Calculations on the Σ13 (111) twist grain boundary in fcc Cu with r²SCAN (remark: this method missed its lab check) yield a GB energy of 0.412 J/m^2 and an area-normalized excess volume of 0.12 Å.

Calculations on the N_O defect in a-In-Ga-Zn-O with a cation ratio of In:Ga:Zn = 3:2:1 (charge +1, as N bonded to an O, with O bonded to Ga at 1.90 Å, In at 2.37 Å, and N bonded to Ga at 1.93 Å, Zn at 1.94 Å, In at 2.28 Å) with r²SCAN (remark: a learned potential made the glass) yield an interatomic distance of the O–N bond of 1.508 Å, a highest harmonic LVM wavenumber of the defect in a rigid host of 804 cm-1, a net Bader charge of that oxygen atom of -0.90 e and a net Bader charge of that nitrogen atom of -0.87 e.

Calculations on the reaction FC6H4NH2 → C6H5FN* + H* (by N-H scission) on bare (0001) face of ruthenium (1.01 nm² periodic slab model) with RPBE//r2SCAN+rVV10 (remark: not checked against measurements) yield a ΔE$_r$ for forming the adsorbed products from the non-interacting reactants, with the surface annealed of -0.65 eV.

Calculations on a Ga atom (bonded to 4 O; 3.78 Å from the defect) at an O vacancy holding two H (charge +2; as one H on metal and a hydroxyl; the missing O was bonded to 2 In and 1 Zn; nearest metals In at 2.1 Å, In at 2.1 Å, Zn at 2.6 Å, Zn at 3.6 Å and Zn at 3.6 Å) in amorphous InGaZnO4 of low density (5.53 g/cm³) with r²SCAN (remark: such values missed their lab check; a learned potential made the glass) yield a nuclear quadrupole coupling constant C_Q of ⁷¹Ga of 20.0 MHz and an EFG asymmetry parameter η of 0.47.